First-principles data

crystal; space group; system; functional; result
Zr6ON; R-3; (10-11) face, half a layer of O termination above Zr; r2SCAN; outer atoms move out from slab middle (O) -0.23 Å
BaZnPF; P4/nmm; (1 0 1) face, Ba termination above ZnF; r2SCAN; outer atoms move out from slab middle (Ba) -0.08 Å
Sb2SeS2; Pnma; (1 0 0) face, S termination above SbS; r2SCAN+rVV10; outer atoms move out from slab middle (S) -0.11 Å
Y2SiSe; I4_1/amd; (1 0 1) face, YSe termination above YSi; r2SCAN; "outer atoms move out from slab middle (Y) -0.20 Å; outer atoms move out from slab middle (Se) 0.10 Å"
YScSb; P4/nmm; (1 0 0) face, half a layer of YScSb termination above YScSb; r2SCAN; "outer atoms move out from slab middle (Sc) 0.06 Å; outer atoms move out from slab middle (Sb) 0.04 Å; outer atoms move out from slab middle (Y) -0.22 Å"
YAgS2; Pnma; (1 0 0) face, S termination above Y; r2SCAN; outer atoms move out from slab middle (S) 0.04 Å
Ta3AlC2; P63/mmc; (10-10) surface, ending in C (out of TaC) over Ta (out of TaC) and TaAl; r2SCAN; outer atoms move out from slab middle (C) -0.17 Å
Sn4Te5; P-3m1; (01-11) face, Te termination above Sn, Sn, Te, Te and Te; r2SCAN+rVV10; outer atoms move out from slab middle (Te) -0.30 Å
Tm2Pt; Pnma; (0 0 1) face, Tm termination above Pt; r2SCAN; outer atoms move out from slab middle (Tm) -0.02 Å
SrPtIn4; Cmcm; (0 1 0) face, half a layer of In termination above In; r2SCAN; outer atoms move out from slab middle (In) -0.22 Å
Ca3Ir(CN)3; P6_3/m; (11-20) face, N (out of CN) termination above Ca (out of CaC), N, C (out of CaC), Ca, C (out of CN) and CaN; r2SCAN; outer atoms move out from slab middle (N) 0.03 Å
BaAu2GeTe4; I222; (0 1 0) face, 2 Te termination above BaAu2Ge; r2SCAN+rVV10; outer atoms move out from slab middle (Te) 0.11 Å
AlSiSe3; P-31m; (0001) face, 3 Se termination above Si; r2SCAN+rVV10; outer atoms move out from slab middle (Se) 0.00 Å
MnCuAs; Pnma; (001) surface, ending in Mn over As; r2SCAN; outer atoms move out from slab middle (Mn) -0.30 Å
Li2AgGe; R-3m; (0001) face, Li termination above Ag; r2SCAN; outer atoms move out from slab middle (Li) -0.07 Å
Zn2MnPd2O8; C2/m; (3 1 -1) face, O termination above O and PdO; r2SCAN; outer atoms move out from slab middle (O) -0.04 Å